Simulation summary

Q: What does DFT (r2SCAN) give for tetragonal Co₅SiB₂ [I4/mcm, no. 140]?
A: The NN B–B separation is 1.98 Å, the distance between the nearest cobalt and boron atoms is 2.09 Å and the distance between the nearest cobalt and silicon atoms is 2.34 Å.